## Co₂Si₂TiV [Pmn2₁]
DFT-PBEsol results
density of states within about 0.4 eV of the Fermi level: 0.808 states/eV per atom

## NbSTe [R3m], 2D sheet, 1L
MS2 results
remark: doubtful
work function: 5.02 eV

## wurtzite AsGa, (101̄0) surface, thickness t = 10.6 Å
HSE06@PBE results
electron affinity: 3.86 eV
measured: AsGa (F-43m): electron affinity 4.07 eV (p-type)

## ScPb2NbO6 [Amm2]
DFT-r2SCAN results
lattice constant a: 8.063 Å
lattice constant b: 5.841 Å
lattice constant c: 5.946 Å
density: 7.688 g/cm³
mean distance to the nearest neighbour: 2.033 Å
mean distance from Nb to its 4 nearest neighbours: 1.908 Å

## AlNbO₄ [Pbcn], (010) surface, thickness t = 11.3 Å
MACE-MPA-0 (machine-learned potential) results
surface energy: 0.87 J/m2

## CdP2SnS6 [R-3], sheet, 1 layer
DFT (LDA) results
theoretical band gap: 1.86 eV

## alpha-OPb, V_Pb× defect, O-rich environment, 32 atoms per supercell
MACE-MPA-0 (machine-learned potential) results
remark: doubtful: it includes the strain energy of another functional's geometry
formation energy: 0.22 eV

## rock salt SrTe [Fm3̄m], (110) surface, thickness t = 4.7 Å
vdW-DF results
ionization energy: 4.44 eV

## CoNiSi₂ [Pmn2₁], (010) surface, thickness t = 5.2 Å
DFT-r2SCAN results
work function: 5.04 eV

## delta-Al₃Ni₂
DFT-PBE results
lattice constant a: 4.036 Å
lattice constant c: 4.919 Å
density: 4.746 g/cm³
mean distance to the nearest neighbour: 2.446 Å
shortest distance between two atoms: 2.440 Å
measured: a = 4.036, c = 4.901 Å (hexagonal), density 4.787 g/cm³ (X-ray)

## InLiO, thin (110)-oriented layer, approximately 9 Å thick, indexed in the ordered unit cell, with Ag on the outermost In sites
DFT-PBE results
density of states within about 0.2 eV of the Fermi level: 0.197 states/eV per atom

## ordered Ta₀.₅Nb₀.₅Te₄ [P422]
DFT (LDA) results
shear modulus (Hill average): 20.15 GPa
Young's modulus (Hill average): 52.69 GPa
highest zone-centre vibration of the computed cell: 224.9 cm⁻¹
Poisson's ratio (Hill average): 0.308
longitudinal speed of sound in a polycrystal: 3.079 km/s
transverse speed of sound in a polycrystal: 1.623 km/s